RPBE on r2SCAN geometries run on bare 4H-SiC(11-20), recoil ejection of C from the surface, C bonded to 4 Si atoms of the slab and 1.56 Å lower than the highest atom, initial velocity along the outward normal, 1.07 nm² supercell, T = 0 K (remark: not checked against measurements) finished: E_removal (neutral C to infinite separation, unrelaxed) = 11.00 eV
r2SCAN+rVV10 on r2SCAN geometries run on initially bare Al(110), then modified (added Br: 8.9 per nm²), recoil ejection of Br from the surface, kick along the outward normal to the Br atom, which has 1 Br-Al bond to the surface and is outermost, 0.90 nm² cell at 0 K (remark: the same calculation in r2SCAN missed its lab check on differences between elements' cohesive energies) finished: E_removal (neutral Br to infinite separation, unrelaxed) = 4.46 eV